Q: What does r2SCAN give for a (20$\bar{2}$1)-oriented CoRu$_3$ surface (P6$_3$/mmc)?
A: The work function φ is 4.95 eV.

Task: estimate the r2SCAN result for a (010)-oriented Ag$_7$RhP$_8$N$_{16}$ surface (P2) (remark: may be polar).
Answer: surface energy σ 1.69 J m⁻²

Task: estimate the PBEsol result for Re$_2$BC (P$\bar{3}$m1).
Answer: K$_0$ 408 GPa

Q: What does r2SCAN give for a (11$\bar{1}$)-oriented Sr$_2$Ni$_2$GeP surface (P2$_1$) (spin polarisation off)?
A: The surface energy σ is 1.06 J m⁻².

Q: What does r2SCAN+rVV10 give for Mg$_5$Bi$_2$Te$_2$ (P$\bar{4}$m2)?
A: The density is 4.60 g/cm3, the energy above the lowest-energy combination of other phases is 17 meV/atom and the cohesion energy is 2.74 eV per atom.

Q: What does r2SCAN give for Ti$_3$TaOs$_5$Ge (P2$_1$/m)?
A: The modulus of rigidity is 143 GPa and the modulus of elasticity is 366 GPa.

Task: estimate the RPBE result for the (110) surface of Mg4NiRh6As6 (Im-3m).
Answer: adsorption energy of atomic hydrogen at the GGA-RPBE level -0.65 eV, adsorption energy of CH$_3$ calculated with the RPBE functional 0.42 eV and RPBE ΔΔE_ads (H − CH$_3$) -1.07 eV

Task: estimate the r2SCAN, against HSE06's band edges result for a $\mathrm{Ni_{i}}$ center in scheelite-type HfSiO$_4$ (I4$_1$/a).
Answer: E$_C$ − E$_D$ 1.96 eV, E$_A$ − E$_V$ 5.64 eV and min(E$_T$ − E$_V$, E$_C$ − E$_T$) for the deepest defect level 3.18 eV